Sc$_{6}$N$_{5}$ [C2/m, monoclinic]
functional: LDA (VWN)
mean density of states in a window of roughly ±0.4 eV centred on E$_{F}$: 0.261 states/eV per atom

β-TaNO [P21/c], (110) surface, 7.0 Å film
functional: PET-OMat-S (machine-learned potential)
surface energy: 1.6 J/m2

In5Ga2As3Sb4 [Cm], neutral Sb-on-In antisite (site 5 of 5), 42-atom cell, from the pure elements
functional: DFT (LDA)
remark: doubtful: it includes the strain energy of another functional's geometry
formation enthalpy: 1.2 eV

TaAg$_{3}$SSe$_{3}$ [R3m, rhombohedral]
functional: DFT-PBEsol
elastic tensor component C$_{33}$: 40.72 GPa
elastic tensor component C$_{44}$: 17.77 GPa
Poisson's ratio (Hill): 0.294
polycrystalline longitudinal elastic wave velocity v$_{l}$: 2.745 km s⁻¹
speed of sound (shear waves, polycrystal): 1.482 km s⁻¹
θ$_{D}$ from elastic constants: 162.4 K

RuLa$_{5}$Se$_{4}$ [I4/m, tetragonal]
functional: DFT (r2SCAN)
lattice parameter a: 9.595 Å
c-axis lattice parameter: 6.247 Å
mass per unit volume: 6.419 g/cm³
mean distance to the closest neighbouring atom: 2.906 Å
minimum nearest-neighbour distance: 2.775 Å

AuSnSb [F-43m], Bi substituting for Sb, 1 in 8
functional: mBEEF
mean density of states in a window of roughly ±0.4 eV centred on E$_{F}$: 0.368 states/eV per atom

Rh$_{3}$Ti$_{2}$Y [P4/mmm, tetragonal]
functional: DFT (LDA)
remark: doubtful: it includes the strain energy of another functional's geometry
formation energy: -0.8 eV atom⁻¹

wurtzite-stannite ZnCu$_{2}$GeS$_{4}$, Ti incorporated on the Cu sublattice, 1/8 substitution
functional: TM
remark: doubtful: the cells may differ in a second way, such as a distortion that only some of them made, so their differences needn't come from the stated change
total magnetic moment per cell: 1.001 Bohr magnetons
largest local magnetic moment (spin contribution): 0.701 Bohr magnetons

Sn$_{2}$CdPbSe$_{4}$ [P2/m, monoclinic], Br incorporated on the Se sublattice (next to 1 Cd, 2 Pb and 3 Sn), 1/16 substitution
functional: DFT (r2SCAN)
theoretical energy separation between the highest filled and lowest empty states: 0.000 eV

Pt$_{4}$V [I4/m, tetragonal], (110) face, 13.0 Å thick
functional: AM05
theoretical energy band gap: 0.0 eV

CoAl [P3m1], (11-20) surface, 4.0 Å film
functional: hybrid DFT (HSE06)
net magnetization: 0.9 μ_B/atom

Ru$_{4}$WTi$_{3}$ [R$\bar{3}$m, rhombohedral], (11$\bar{2}$0) face, 4.3 Å thick
functional: HSE12s
theoretical energy band gap: 0.0 eV

AgCuZnSiTe4 [I-4], Ge substituting for Si, 1 in 4
functional: DFT-PBEsol
energy of substitution: 0.0 eV

VMo$_{3}$S$_{6}$Se$_{2}$ [P3m1, trigonal], neutral interstitial O, cell size N$_{atoms}$ = 36
functional: HSE06+D3(BJ)
remark: doubtful: the cells may differ in a second way, such as a distortion that only some of them made, so their differences needn't come from the stated change
mean density of states in a window of roughly ±0.4 eV centred on E$_{F}$: 0.054 states/eV per atom
spin polarization P close to the Fermi level: 24.95 %
total magnetic moment per cell: 3.129 Bohr magnetons
largest local magnetic moment (spin contribution): 1.102 Bohr magnetons

Cd2HgSe2Te [Cm], (010) surface, 11.0 Å film
functional: SG4
VBM depth below vacuum: 5.2 eV

TiBi2 [Fddd], (100) surface, 8.6 Å film
functional: DFT (r2SCAN)
electron work function: 4.2 eV